formula, space group, functional, remark, ΔH_mix relative to CaF₂ (Pnma) and CaH₂ (Pnma) [meV/atom]
Ca₂H₃F, "Pmc2₁, orthorhombic", SCAN, doubtful: it includes the strain energy of another functional's geometry, 13.99